DFT results

- WMoSi4 in Cmme, (110) surface, 5.9 Å film: GGA-PBEsol DOS within ~0.2 eV of EF 0.541 states/eV per atom
- Nb5Te4 in I4/m: PW91 DOS within ~0.2 eV of EF 0.591 states/eV per atom
- BaCoFeAs2 in I-4m2, (100) surface, 5.8 Å film: BLYP (remark: doubtful) DOS within ~0.2 eV of EF 1.079 states/eV per atom
- SrPd2As2 in I4/mmm, (100) surface, 4.4 Å film: optB88-vdW DOS within ~0.2 eV of EF 0.414 states/eV per atom